Simulation summary

compound	space group	system	functional	result
tetragonal GdMnO4	#88	-	PBE	mass per unit volume 6.21 g/cm³; formation energy with respect to competing phases 56 meV atom⁻¹; cohesive energy 5.69 eV/atom
tetragonal KLaCuO2(CO3)	#100	-	r2SCAN linear response	spin-wave bandwidth (linear response) 368 meV; paramagnetic Curie temperature θ_p from linear-response theory -297 K; spin-wave velocity (linear response) 113.2 km/s
AgVF6	R-3	element: Li	r2SCAN+U	mean potential for lithium intercalation 4.36 V; specific capacity Q at full Li insertion 96 mAh/g
MnS	P-43m	-	PBE	calculated bandgap 0.6 eV